Simulation summary

r²SCAN+rVV10 run on Si(100)-p(2×2) + 8.5 Br/nm², adsorbed on the bare buckled-dimer surface, reaction 1/2 Br2(g) → Br(surface), cell area 1.18 nm² (remark: this method missed its lab check on metals; a rebuilt layer, which a real surface needn't reach) finished: mean reaction energy between zero coverage and this coverage = -2.02 eV, coverage-averaged reaction energy, 6.8 nm⁻² → this coverage = -0.23 eV
r²SCAN+rVV10 run on Si₄₄N₆₂H₂₆ model of a-SiN:H with 20% hydrogen content, one CH4 molecule, at one supercell's bottleneck, ringed by 6 Si and 6 N atoms and centred 0.89 Å from the nearest atom of the empty host, with a closest H–N contact of 1.86 Å (remark: not checked against measurements; the glass is a bond-switching model) finished: permeation energy barrier ΔE_perm (top of the easiest pathway through the glass, with the free gas as zero) = 4.53 eV, migration barrier from the lowest-energy site to the highest saddle point on the most favorable path through the glass = 4.97 eV, zero-point contribution to the permeation barrier = 0.15 eV
LAK on r²SCAN geometries run on a-InGaZnO (In:Ga:Zn = 1:2:1), In atom (bonded to 6 O; 3.77 Å from the defect) at interstitial H (charge -1; as H on metal; nearest metals Zn at 1.6 Å, Ga at 1.8 Å, In at 3.1 Å, Ga at 3.2 Å and Ga at 3.2 Å) (remark: such values missed their lab check, which had only other elements; a learned potential made the glass; usually not the lowest form at this charge) finished: ¹¹⁵In NQCC (C_Q) = 94 MHz
harmonic transition-state theory on rev-vdW-DF2 run on the reaction Al(CH3CH(CH2)CH3)(Cp)* → Al(CH3CH(CH2)CH3)* + (Cp)* on Al-terminated γ-TiAl(110) (remark: this method missed its lab check on barriers; no saddle, as the path falls straight to the products) finished: base-10 logarithm of the forward reaction rate constant in s⁻¹ at 200 °C = 11.3, base-10 logarithm of the forward reaction rate constant in s⁻¹ at 300 °C = 11.4, base-10 logarithm of the forward reaction rate constant in s⁻¹ at 400 °C = 11.6, log10 of the reverse rate constant in s⁻¹ at 300 °C, per site at unit coverages = 8.7